DFT results

Compound, Symmetry, Case, Theory, Remark, Formation energy [eV per atom], measured
BaAu2Ge, P63/mmc, -, HSE06 hybrid DFT, -, -0.45, -
ordered Al0.5Ga0.5B2, #12, -, HSE06 hybrid DFT, doubtful: it includes the strain energy of another functional's geometry, 0.19, -
NbTiMoS6, #156, -, rVV10, -, -1.13, -
CrMn2Pt, #225, -, r2SCAN meta-GGA, "doubtful: the run may have ended in a false, metastable or unconverged electronic or spin state", -0.11, -
Sc4RuAu2Ga, #166, -, r2SCAN meta-GGA, -, -0.76, -
fluorite-type silica, -, -, r2SCAN+D3(BJ), -, -1.78, "SiO2 (α-quartz): formation enthalpy -910.7 kJ/mol, or -3.146 eV/atom (298 K, assessed for consistency with phase equilibria)"
Li7NbO6, #146, -, r2SCAN meta-GGA, -, -2.39, -
Zr3S2Te4, #156, -, SevenNet-l3i5 (machine-learned potential), doubtful: it includes the strain energy of another functional's geometry, -1.09, -
Ga3PAsSb, #156, "P3m1 site ordering, fraction of unlike pairs = 17%", DFT (PBEsol), -, -0.22, -
CdSnBr6, #148, -, LAK, doubtful: it includes the strain energy of another functional's geometry, -1.00, -
K2NaSnOF5, #107, -, SevenNet-l3i5 (machine-learned potential), -, -2.56, -
Ba3ZnSe4, #167, -, HSE06 hybrid DFT, -, -1.91, -